First-principles data

According to HSE06, Ga2AuPd2 in P4/mbm, No. 127 has a calculated Eg of 0.0 eV.